AgAu₁₄Pd in Amm2
functional: r2SCAN
N(E_F) with SOC: 0.39 per eV per atom

Ba₂MgZn in P4/mmm
functional: r2SCAN
Drude plasma energy ħΩ_p: 4.09 eV
v_F,rms: 5.72 ×10⁵ m/s
figure of merit ρ_0λ: 17.3 ×10⁻¹⁶ Ω m²
ħω_p,min: 3.97 eV
largest principal plasma frequency: 4.31 eV
product of resistivity and electron mean free path along the most favourable axis: 15.4 ×10⁻¹⁶ Ω m²